Computed values

[r2SCAN meta-GGA] CGe (space group C2/m): average nearest-neighbor distance at the 4-coordinate C site = 1.857 Å